First-principles data

1. PbSnO₂(112̄0) surface (#160), 5.7 Å thick: HSE06@PBE ionization potential 4.86 eV
2. In4P3As (Cm), (010) surface, 10.5 Å film: GGA-PBEsol ionization potential 5.23 eV